Simulation summary

[DFT (PBEsol)] NiGa5 in I4/mcm, r2SCAN structure: product ρλ of resistivity and mean free path (constant mean free path, along a) = 25.2 ×10⁻¹⁶ Ω m², product ρλ of resistivity and mean free path (constant mean free path, along c) = 10.4 ×10⁻¹⁶ Ω m², product ρλ of resistivity and mean free path (constant mean free path, from the conductivity's mean over directions) = 17.1 ×10⁻¹⁶ Ω m²
[DFT (r2SCAN)] cubic TaH₂ in Fm-3m, at the r2SCAN equilibrium geometry: product ρλ of resistivity and mean free path (constant mean free path) = 7.35 ×10⁻¹⁶ Ω m²
[DFT (PBEsol)] rhombohedral Sn₄Li₅Na in R3m, at the r2SCAN equilibrium geometry: product ρλ of resistivity and mean free path (constant mean free path, along a) = 35.6 ×10⁻¹⁶ Ω m², product ρλ of resistivity and mean free path (constant mean free path, along c) = 35.1 ×10⁻¹⁶ Ω m², product ρλ of resistivity and mean free path (constant mean free path, from the conductivity's mean over directions) = 35.5 ×10⁻¹⁶ Ω m²
[hybrid DFT (HSE06)] hexagonal TaInSe₂ in P-6m2, at the r2SCAN equilibrium geometry (remark: the lattice has imaginary phonons at 295 K in one or more functionals): product ρλ of resistivity and mean free path (constant mean free path, along a) = 18.9 ×10⁻¹⁶ Ω m², product ρλ of resistivity and mean free path (constant mean free path, along c) = 36.0 ×10⁻¹⁶ Ω m², product ρλ of resistivity and mean free path (constant mean free path, from the conductivity's mean over directions) = 22.5 ×10⁻¹⁶ Ω m²
[DFT (r2SCAN)] cubic Pd₃Li₂B in P4₃32, at the r2SCAN equilibrium geometry: product ρλ of resistivity and mean free path (constant mean free path) = 23.0 ×10⁻¹⁶ Ω m²
[r²SCAN with spin–orbit coupling] Sr3Al2Si2 in Immm, r2SCAN structure, axes a < b < c: product ρλ of resistivity and mean free path (constant mean free path, along a) = 24.4 ×10⁻¹⁶ Ω m², product ρλ of resistivity and mean free path (constant mean free path, along b) = 38.6 ×10⁻¹⁶ Ω m², product ρλ of resistivity and mean free path (constant mean free path, along c) = 440 ×10⁻¹⁶ Ω m², product ρλ of resistivity and mean free path (constant mean free path, from the conductivity's mean over directions) = 43.4 ×10⁻¹⁶ Ω m²
[DFT (r2SCAN)] hexagonal Zn₂Ca in P6₃/mmc, at the r2SCAN equilibrium geometry: product ρλ of resistivity and mean free path (constant mean free path, along a) = 15.3 ×10⁻¹⁶ Ω m², product ρλ of resistivity and mean free path (constant mean free path, along c) = 14.1 ×10⁻¹⁶ Ω m², product ρλ of resistivity and mean free path (constant mean free path, from the conductivity's mean over directions) = 14.9 ×10⁻¹⁶ Ω m²
[hybrid DFT (HSE06)] hexagonal Al₂Ag₃La in P6/mmm, at the r2SCAN equilibrium geometry: product ρλ of resistivity and mean free path (constant mean free path, along a) = 16.5 ×10⁻¹⁶ Ω m², product ρλ of resistivity and mean free path (constant mean free path, along c) = 11.5 ×10⁻¹⁶ Ω m², product ρλ of resistivity and mean free path (constant mean free path, from the conductivity's mean over directions) = 14.4 ×10⁻¹⁶ Ω m²
[r²SCAN with spin–orbit coupling] hexagonal Sn₃GaZr₅ in P6₃/mcm, at the r2SCAN equilibrium geometry: product ρλ of resistivity and mean free path (constant mean free path, along a) = 35.5 ×10⁻¹⁶ Ω m², product ρλ of resistivity and mean free path (constant mean free path, along c) = 13.2 ×10⁻¹⁶ Ω m², product ρλ of resistivity and mean free path (constant mean free path, from the conductivity's mean over directions) = 22.7 ×10⁻¹⁶ Ω m²
[DFT (r2SCAN)] Rb3Cu8S6 in C2/m, r2SCAN structure, axes b < c < a: product ρλ of resistivity and mean free path (constant mean free path, from the conductivity's mean over directions) = 51.0 ×10⁻¹⁶ Ω m²
[RPBE] hexagonal WC in P-6m2 (remark: not checked against measurements): product ρλ of resistivity and mean free path (constant mean free path, along a) = 25.9 ×10⁻¹⁶ Ω m², product ρλ of resistivity and mean free path (constant mean free path, along c) = 30.1 ×10⁻¹⁶ Ω m², product ρλ of resistivity and mean free path (constant mean free path, averaged over directions) = 27.2 ×10⁻¹⁶ Ω m²
[DFT (PBEsol)] B1 YSb, at the r2SCAN equilibrium geometry (remark: without dispersion, so weakly bound layers or chains may lie too far apart): product ρλ of resistivity and mean free path (constant mean free path) = 55.5 ×10⁻¹⁶ Ω m²
[r²SCAN with spin–orbit coupling] hexagonal SnIrZr in P-62m, at the r2SCAN equilibrium geometry: product ρλ of resistivity and mean free path (constant mean free path, along a) = 427 ×10⁻¹⁶ Ω m², product ρλ of resistivity and mean free path (constant mean free path, along c) = 14.3 ×10⁻¹⁶ Ω m², product ρλ of resistivity and mean free path (constant mean free path, from the conductivity's mean over directions) = 40.3 ×10⁻¹⁶ Ω m²
[LAK] HfBe2 in P6/mmm, r2SCAN structure (remark: the lattice has imaginary phonons at 295 K in one or more functionals): product ρλ of resistivity and mean free path (constant mean free path, along a) = 10.0 ×10⁻¹⁶ Ω m², product ρλ of resistivity and mean free path (constant mean free path, along c) = 7.25 ×10⁻¹⁶ Ω m², product ρλ of resistivity and mean free path (constant mean free path, from the conductivity's mean over directions) = 8.89 ×10⁻¹⁶ Ω m²
[hybrid DFT (HSE06)] K2SrIn7 in Cmcm, r2SCAN structure, axes a < b < c: product ρλ of resistivity and mean free path (constant mean free path, along a) = 33.9 ×10⁻¹⁶ Ω m², product ρλ of resistivity and mean free path (constant mean free path, along b) = 47.8 ×10⁻¹⁶ Ω m², product ρλ of resistivity and mean free path (constant mean free path, along c) = 51.5 ×10⁻¹⁶ Ω m², product ρλ of resistivity and mean free path (constant mean free path, from the conductivity's mean over directions) = 43.0 ×10⁻¹⁶ Ω m²
[hybrid DFT (HSE06)] tetragonal Ga₂Ta₃ in P4/mbm, at the r2SCAN equilibrium geometry: product ρλ of resistivity and mean free path (constant mean free path, along a) = 27.9 ×10⁻¹⁶ Ω m², product ρλ of resistivity and mean free path (constant mean free path, along c) = 11.7 ×10⁻¹⁶ Ω m², product ρλ of resistivity and mean free path (constant mean free path, from the conductivity's mean over directions) = 19.1 ×10⁻¹⁶ Ω m²
[LAK] hexagonal NiMoP₂ in P6₃/mmc, at the r2SCAN equilibrium geometry: product ρλ of resistivity and mean free path (constant mean free path, along a) = 23.3 ×10⁻¹⁶ Ω m², product ρλ of resistivity and mean free path (constant mean free path, along c) = 21.7 ×10⁻¹⁶ Ω m², product ρλ of resistivity and mean free path (constant mean free path, from the conductivity's mean over directions) = 22.7 ×10⁻¹⁶ Ω m²
[LAK] BaMg2Sn2 in P4/nmm, r2SCAN structure: product ρλ of resistivity and mean free path (constant mean free path, along a) = 34.2 ×10⁻¹⁶ Ω m², product ρλ of resistivity and mean free path (constant mean free path, along c) = 423 ×10⁻¹⁶ Ω m², product ρλ of resistivity and mean free path (constant mean free path, from the conductivity's mean over directions) = 49.3 ×10⁻¹⁶ Ω m²
[hybrid DFT (HSE06)] SrAu3Ge in P4/nmm, r2SCAN structure: product ρλ of resistivity and mean free path (constant mean free path, along a) = 16.2 ×10⁻¹⁶ Ω m², product ρλ of resistivity and mean free path (constant mean free path, along c) = 11.2 ×10⁻¹⁶ Ω m², product ρλ of resistivity and mean free path (constant mean free path, from the conductivity's mean over directions) = 14.1 ×10⁻¹⁶ Ω m²
[LAK] cubic Laves phase Pd₂Sr, at the r2SCAN equilibrium geometry: product ρλ of resistivity and mean free path (constant mean free path) = 28.9 ×10⁻¹⁶ Ω m²
[hybrid DFT (HSE06)] hexagonal NiSb, at the r2SCAN equilibrium geometry: product ρλ of resistivity and mean free path (constant mean free path, along a) = 10.3 ×10⁻¹⁶ Ω m², product ρλ of resistivity and mean free path (constant mean free path, along c) = 11.0 ×10⁻¹⁶ Ω m², product ρλ of resistivity and mean free path (constant mean free path, from the conductivity's mean over directions) = 10.5 ×10⁻¹⁶ Ω m²
[LAK] orthorhombic CuHfSi in Pnma, r2SCAN-optimized geometry with lattice parameters b < a < c: product ρλ of resistivity and mean free path (constant mean free path, along a) = 13.7 ×10⁻¹⁶ Ω m², product ρλ of resistivity and mean free path (constant mean free path, along b) = 21.3 ×10⁻¹⁶ Ω m², product ρλ of resistivity and mean free path (constant mean free path, along c) = 23.3 ×10⁻¹⁶ Ω m², product ρλ of resistivity and mean free path (constant mean free path, from the conductivity's mean over directions) = 18.4 ×10⁻¹⁶ Ω m²
[DFT (PBEsol)] cubic SnAuLi₂ in F-43m, at the r2SCAN equilibrium geometry: product ρλ of resistivity and mean free path (constant mean free path) = 12.0 ×10⁻¹⁶ Ω m²
[LAK] hexagonal AuMg₃ in P6₃/mmc, at the r2SCAN equilibrium geometry: product ρλ of resistivity and mean free path (constant mean free path, along a) = 13.0 ×10⁻¹⁶ Ω m², product ρλ of resistivity and mean free path (constant mean free path, along c) = 19.4 ×10⁻¹⁶ Ω m², product ρλ of resistivity and mean free path (constant mean free path, from the conductivity's mean over directions) = 14.6 ×10⁻¹⁶ Ω m²